DFT results

Formula, Symmetry, Method, Remark, Result
KRb3Cl4F4, Amm2, HSE03, doubtful, hole effective mass m_h* harmonically averaged over directions 3.651 mₑ
YNbN2, P63/mmc, DFT (r2SCAN), -, E_f -1.66 eV per atom